Computed values

Ga2La4N (I4/mmm) by r2SCAN → ΔEf -0.80 eV per atom